PBEsol predicts that Zn₄As₂IBr (space group I4̄) ((100) in-plane biaxial strain of -1.6%) (remark: doubtful) has a mean electronic relative permittivity of 7.915 and a long-wavelength refractive index (mean over directions) of 2.813.